{"compound": "hydrogen in-diffusion at Mo(111)", "system": "deeper penetration, 0–2.15 Å → 2.15–4.3 Å, of the weakest-bound H from a 15.5 nm⁻² layer (8 per cell), most stable site to most stable site, other adatoms kept on the surface, no tunneling correction", "method": "r2SCAN+rVV10 + harmonic transition-state theory on rescaled rev-vdW-DF2 geometries and vibrations", "remark": "not checked against measurements; the saddle leads to a state with another adatom moved", "log10 of the rate constant in s⁻¹ (200 °C)": 9.5, "log10 of the rate constant in s⁻¹ (300 °C)": 10.2, "log10 of the rate constant in s⁻¹ (400 °C)": 10.6}
{"compound": "boron in-diffusion at Cu(110)", "system": "1.8 B atoms/nm², from the lowest-energy site within 2.15 Å below the surface to the lowest-energy site at a depth of 2.15–4.3 Å", "method": "r2SCAN+rVV10 + harmonic transition-state theory on rescaled rev-vdW-DF2 geometries and vibrations", "remark": "not checked against measurements; a host atom moved far off its site", "log10 of the rate constant in s⁻¹ (200 °C)": 1.3, "log10 of the rate constant in s⁻¹ (300 °C)": 3.3, "log10 of the rate constant in s⁻¹ (400 °C)": 4.7}
{"compound": "outward diffusion of C at the ferromagnetic Co(0001) surface", "system": "2.1 C atoms/nm², from its most stable site 2.15 to 4.3 Å deep to that up to 2.15 Å deep", "method": "rev-vdW-DF2 + harmonic transition-state theory", "remark": "this method missed its lab check; a lower route may have been missed", "log10 of the rate constant in s⁻¹ (200 °C)": -6.3, "log10 of the rate constant in s⁻¹ (300 °C)": -2.9, "log10 of the rate constant in s⁻¹ (400 °C)": -0.5}
{"compound": "outward N diffusion at NiSi₂(111) (Si-terminated)", "system": "5.9 N/nm² adlayer (3 per cell), initial state: weakest-bound atom at its most stable site up to 2.58 Å deep, final state: at its most stable surface site, others adsorbed throughout", "method": "r2SCAN+rVV10 + harmonic transition-state theory on rescaled rev-vdW-DF2 geometries and vibrations", "remark": "not checked against measurements; the layer reconstructs the surface, and other reconstructions may be lower; a whole plane shifted sideways, so it may depend on the slab's size; the saddle leads to a state with a displaced host atom", "log10 of the rate constant in s⁻¹ (200 °C)": -0.4, "log10 of the rate constant in s⁻¹ (300 °C)": 2.0, "log10 of the rate constant in s⁻¹ (400 °C)": 3.7}
{"compound": "outward migration of nitrogen at the Si/Ti-terminated (0001) surface of Ti₅Si₃", "system": "10.4 N/nm² adlayer (5 per cell), initial state: weakest-bound atom at its most stable site up to 2.15 Å deep, final state: at its most stable surface site, others adsorbed throughout", "method": "r2SCAN+rVV10 + harmonic transition-state theory on rescaled rev-vdW-DF2 geometries and vibrations", "remark": "not checked against measurements; the slab may have a lower magnetic state; metastable, as a structure with one of the layer's atoms under the surface lies lower; the highest saddle may be that of a move along the surface; rough, as the saddle is mainly a motion of other atoms", "log10 of the rate constant in s⁻¹ (200 °C)": -23.2, "log10 of the rate constant in s⁻¹ (300 °C)": -16.9, "log10 of the rate constant in s⁻¹ (400 °C)": -12.4}
{"compound": "a-SiOₓ (x = 1.75, Si₄₀O₇₀ model)", "system": "reaction Si-Si + HBr → Si-Br + H-Si of one molecule with one Si-Si bond, at one representative 2.38 Å bond, attacked Si coordinated to 3 O and 1 Si, leaving Si coordinated to 3 O and 1 Si at 107°, 108° and 118° to that bond", "method": "transition-state theory on r2SCAN+rVV10", "remark": "not checked against measurements; the glass is a bond-switching model; other bonds change too; may be several orders of magnitude too high; no tunnelling or back reaction", "log10 of the rate constant in s⁻¹ (once the molecule is beside the bond, 25 °C)": -10.6, "log10 of the rate per bond in s⁻¹ (in equilibrium with the gas at 1 bar, 25 °C)": -20.5}
{"compound": "inward hopping of N atoms at the NiAl(110) surface with Al/Ni termination", "system": "most weakly bound N adatom at a coverage of 10.0 atoms/nm² (7 per cell), the rest remaining adsorbed, from its most stable surface site to its most stable subsurface site within 2.15 Å of the surface", "method": "rev-vdW-DF2 + harmonic transition-state theory", "remark": "not checked against measurements; the layer reconstructs the surface, and other reconstructions may be lower; metastable, as a structure with a displaced host atom lies over 1 eV lower", "log10 of the rate constant in s⁻¹ (200 °C)": -4.1, "log10 of the rate constant in s⁻¹ (300 °C)": -1.2, "log10 of the rate constant in s⁻¹ (400 °C)": 0.9}
{"compound": "S diffusing outward at the Pd(111) surface", "system": "1.7 S/nm², subsurface (≤ 2.15 Å deep) → surface, most stable site of each", "method": "RPBE + harmonic transition-state theory on rescaled rev-vdW-DF2 geometries and vibrations", "remark": "not checked against measurements; a host atom moved far off its site", "log10 of the rate constant in s⁻¹ (200 °C)": 9.4, "log10 of the rate constant in s⁻¹ (300 °C)": 10.0, "log10 of the rate constant in s⁻¹ (400 °C)": 10.4}
{"compound": "inward diffusion of F at the stepped Ir(211) surface", "system": "the most weakly bound atom of an adsorbed layer of 5.5 F atoms/nm² (4 per cell), with the others left on the surface, from its most stable site on the surface to that up to 2.15 Å deep", "method": "r2SCAN+rVV10 + harmonic transition-state theory on rescaled rev-vdW-DF2 geometries and vibrations", "remark": "not checked against measurements; the saddle leads to a state with a displaced host atom", "log10 of the rate constant in s⁻¹ (200 °C)": -40.3, "log10 of the rate constant in s⁻¹ (300 °C)": -31.1, "log10 of the rate constant in s⁻¹ (400 °C)": -24.7}
{"compound": "hydrogenated amorphous silicon carbon nitride (SiCN:H) with 21 at.% H (model composition Si₄₆N₃₂C₂₆H₂₈)", "system": "reaction Si-N + H2 → Si-H + H-N of one molecule with one Si-N bond, a single typical 1.79 Å bond between the attacked Si (bound to 4 N) and the leaving N (bound to 3 Si, angles to the bond 115° and 124°)", "method": "transition-state theory on r2SCAN+rVV10", "remark": "not checked against measurements; the glass is a bond-switching model; this glass's gap and easiest reactions may be those of defects; may be several orders of magnitude too high; no tunnelling or back reaction", "log10 of the rate constant in s⁻¹ (once the molecule is beside the bond, 25 °C)": -20.0, "log10 of the rate per bond in s⁻¹ (in equilibrium with the gas at 1 bar, 25 °C)": -35.4}
{"compound": "outward C diffusion at ScSi(010) (Sc-terminated)", "system": "axes c < a < b, 1.7 C atoms/nm², from the most stable site within 2.15 Å below the surface to the most stable surface site", "method": "r2SCAN+rVV10 + harmonic transition-state theory on rescaled rev-vdW-DF2 geometries and vibrations", "remark": "not checked against measurements; a host atom moved far off its site; run without spin, though it may be magnetic", "log10 of the rate constant in s⁻¹ (200 °C)": -1.8, "log10 of the rate constant in s⁻¹ (300 °C)": 0.7, "log10 of the rate constant in s⁻¹ (400 °C)": 2.5}
{"compound": "amorphous SiBCN with 8% H (modelled as Si28B24N54C8H10)", "system": "reaction B-N + CH3OH → B-OCH3 + H-N of one molecule with one B-N bond, at one 1.46 Å bond picked for a low transition state, with the attacked B bonded to 2 N and 1 C, and the leaving N to 1 B and 2 Si at angles of 109° and 114° to the bond", "method": "transition-state theory on r2SCAN+rVV10", "remark": "not checked against measurements; the glass is a bond-switching model; this glass's gap and easiest reactions may be those of defects; the attacked bond doesn't fully break; no tunnelling or back reaction", "log10 of the rate constant in s⁻¹ (once the molecule is beside the bond, 400 °C)": 7.9, "log10 of the rate per bond in s⁻¹ (in equilibrium with the gas at 1 bar, 400 °C)": 3.7, "log10 of the rate constant in s⁻¹ (once the molecule is beside the bond, 900 °C)": 10.0, "log10 of the rate per bond in s⁻¹ (in equilibrium with the gas at 1 bar, 900 °C)": 3.9}
{"compound": "inward diffusion of P at the Si-terminated PtSi(011) surface", "system": "axes b < a < c, 1.3 P atoms/nm², from its most stable site on the surface to that up to 2.37 Å deep", "method": "RPBE + harmonic transition-state theory on rescaled rev-vdW-DF2 geometries and vibrations", "remark": "not checked against measurements; the saddle leads to a state with a displaced host atom", "log10 of the rate constant in s⁻¹ (200 °C)": -17.5, "log10 of the rate constant in s⁻¹ (300 °C)": -12.3, "log10 of the rate constant in s⁻¹ (400 °C)": -8.6}
{"compound": "amorphous As2Se3", "system": "reaction As-Se + NH3 → As-NH2 + H-Se of one molecule with one As-Se bond, at one 2.46 Å bond picked for a low transition state, with the attacked As bonded to 3 Se, and the leaving Se to 2 As at an angle of 91° to the bond", "method": "transition-state theory on r2SCAN+rVV10", "remark": "not checked against measurements; a learned potential made the glass; may be several orders of magnitude too high; no tunnelling or back reaction", "log10 of the rate constant in s⁻¹ (once the molecule is beside the bond, 25 °C)": -2.8, "log10 of the rate per bond in s⁻¹ (in equilibrium with the gas at 1 bar, 25 °C)": -5.5}
{"compound": "inward hopping of H atoms at the RuAl(110) surface with Al/Ru termination", "system": "at 10.5 H nm⁻² (8 in the cell), for the most weakly bound adatom with the others left on the surface: lowest-energy surface site → lowest-energy site down to 2.15 Å, tunneling ignored", "method": "r2SCAN+rVV10 + harmonic transition-state theory on rescaled rev-vdW-DF2 geometries and vibrations", "remark": "not checked against measurements; the slab may have a lower magnetic state", "log10 of the rate constant in s⁻¹ (200 °C)": 1.4, "log10 of the rate constant in s⁻¹ (300 °C)": 3.5, "log10 of the rate constant in s⁻¹ (400 °C)": 4.9}
{"compound": "outward diffusion of O at the Si-terminated ZrSi2(021) surface", "system": "axes c < a < b, the most weakly bound atom of an adsorbed layer of 9.8 O atoms/nm² (6 per cell), with the others left on the surface, from its most stable site 2.58 to 5.16 Å deep to that up to 2.58 Å deep", "method": "r2SCAN+rVV10 + harmonic transition-state theory on rescaled rev-vdW-DF2 geometries and vibrations", "remark": "not checked against measurements", "log10 of the rate constant in s⁻¹ (200 °C)": 0.8, "log10 of the rate constant in s⁻¹ (300 °C)": 3.0, "log10 of the rate constant in s⁻¹ (400 °C)": 4.5}
{"compound": "amorphous phosphosilicate with a 1:8 phosphorus-to-silicon atom ratio (represented by Si₃₂P₄O₇₄)", "system": "reaction Si-O + H2S → Si-SH + H-O of one molecule with one Si-O bond, single typical site: bond length 1.61 Å, Si under attack with 4 O neighbors, departing O with 2 Si neighbors and a bond angle of 158°", "method": "transition-state theory on r2SCAN+rVV10", "remark": "not checked against measurements; the glass is a bond-switching model; may be several orders of magnitude too high; no tunnelling or back reaction", "log10 of the rate constant in s⁻¹ (once the molecule is beside the bond, 25 °C)": -31.3, "log10 of the rate per bond in s⁻¹ (in equilibrium with the gas at 1 bar, 25 °C)": -36.1}
{"compound": "P diffusion into the Si-terminated hexagonal MoSi₂(101̄1) surface", "system": "1.4 phosphorus atoms nm⁻², surface to subsurface (depth ≤ 2.15 Å), most stable site in each region", "method": "RPBE + harmonic transition-state theory on rescaled rev-vdW-DF2 geometries and vibrations", "remark": "not checked against measurements; the saddle leads to a state with a displaced host atom", "log10 of the rate constant in s⁻¹ (200 °C)": -35.5, "log10 of the rate constant in s⁻¹ (300 °C)": -27.2, "log10 of the rate constant in s⁻¹ (400 °C)": -21.3}
{"compound": "amorphous SnO2", "system": "reaction Sn-O + H2 → Sn-H + H-O of one molecule with one Sn-O bond, at one 1.93 Å bond picked for a low transition state and for a low product, with the attacked Sn bonded to 5 O, and the leaving O to 2 Sn at an angle of 128° to the bond", "method": "transition-state theory on r2SCAN+rVV10", "remark": "not checked against measurements; a learned potential made the glass; may be several orders of magnitude too high; the search is unsure in glasses with a metal; reducing the cations instead may be far more favourable; the attacked bond doesn't fully break; no tunnelling or back reaction", "log10 of the rate constant in s⁻¹ (once the molecule is beside the bond, 25 °C)": 10.5, "log10 of the rate per bond in s⁻¹ (in equilibrium with the gas at 1 bar, 25 °C)": -3.4}
{"compound": "outward migration of fluorine at the Al/Co-terminated (110) surface of CoAl", "system": "4.4 F/nm² adlayer (3 per cell), initial state: weakest-bound atom at its most stable site up to 2.15 Å deep, final state: at its most stable surface site, others adsorbed throughout", "method": "rev-vdW-DF2 + harmonic transition-state theory", "remark": "not checked against measurements", "log10 of the rate constant in s⁻¹ (200 °C)": 12.4, "log10 of the rate constant in s⁻¹ (300 °C)": 12.5, "log10 of the rate constant in s⁻¹ (400 °C)": 12.6}
{"compound": "outward diffusion of H at the N-terminated ε-TaN(10-11) surface", "system": "1.2 H atoms/nm², from its most stable site up to 2.15 Å deep to that on the surface, no tunneling", "method": "RPBE + harmonic transition-state theory on rescaled rev-vdW-DF2 geometries and vibrations", "remark": "not checked against measurements", "log10 of the rate constant in s⁻¹ (200 °C)": 13.0, "log10 of the rate constant in s⁻¹ (300 °C)": 13.1, "log10 of the rate constant in s⁻¹ (400 °C)": 13.1}
{"compound": "inward diffusion of S at the Si-terminated C54-TiSi2(111) surface", "system": "axes a < b < c, 1.5 S atoms/nm², from its most stable site on the surface to that up to 2.15 Å deep", "method": "BEEF-vdW + harmonic transition-state theory on rescaled rev-vdW-DF2 geometries and vibrations", "remark": "not checked against measurements; the clean surface is partly reconstructed; the saddle leads to a state with a displaced host atom", "log10 of the rate constant in s⁻¹ (200 °C)": -26.7, "log10 of the rate constant in s⁻¹ (300 °C)": -19.9, "log10 of the rate constant in s⁻¹ (400 °C)": -15.1}
{"compound": "Si₂₈B₆P₄O₇₅ model of BPSG with three B and two P for every 14 Si", "system": "reaction B-O + CH3OH → B-OCH3 + H-O of one molecule with one B-O bond, one representative bond, r = 1.36 Å, attacked atom B (neighbors O ×3), leaving atom O (neighbors B ×1, Si ×1, bond angle 139°)", "method": "transition-state theory on r2SCAN+rVV10", "remark": "not checked against measurements; the glass is a bond-switching model; other bonds change too; may be several orders of magnitude too high; includes the molecule's move from another atom, where it may react more easily; no tunnelling or back reaction", "log10 of the rate constant in s⁻¹ (once the molecule is beside the bond, 25 °C)": -13.9}
{"compound": "glassy SiO₂ of low density", "system": "reaction Si-O + NH3 → Si-NH2 + H-O of one molecule with one Si-O bond, at one 1.63 Å bond selected for low transition-state and product energies, attacked Si coordinated by 4 O, leaving O by 2 Si, Si–O–Si angle 160°", "method": "transition-state theory on r2SCAN+rVV10", "remark": "not checked against measurements; the glass is a bond-switching model; may be several orders of magnitude too high; no tunnelling or back reaction", "log10 of the rate constant in s⁻¹ (once the molecule is beside the bond, 25 °C)": -10.1, "log10 of the rate per bond in s⁻¹ (in equilibrium with the gas at 1 bar, 25 °C)": -10.1}